First-principles data

With PBEsol on HSE06 geometries, we obtain for Al on Si's site next to interstitial O in β-Si3N4 in P63/m (charge 0, spin 1/2, about C1 symmetry, nucleus: N with 2 Si at 1.73 to 1.74 Å and 1 Al at 1.84 Å, 2.33 Å from the atom with the most spin) an isotropic ¹⁴N hfcc of 12.2 MHz, an axial part b of the ¹⁴N hyperfine interaction (A∥ = a_iso + 2b) of 16.2 MHz, a ¹⁴N nuclear quadrupole coupling constant of -1.32 MHz and a Voronoi atomic spin population ρ of 0.322 electrons.

With r2SCAN on HSE06 geometries, we obtain for F on N's site next to a vacancy of Ga in wurtzite GaN in P63mc (charge 0, spin 1/2, about C1 symmetry, nucleus: N with 4 Ga at 1.95 to 1.96 Å, 2.98 Å from the atom with the most spin) (remark: in a test radical the isotropic part was over 25% off the all-electron value) an isotropic ¹⁴N hfcc of 5.09 MHz and an axial part b of the ¹⁴N hyperfine interaction (A∥ = a_iso + 2b) of 2.34 MHz.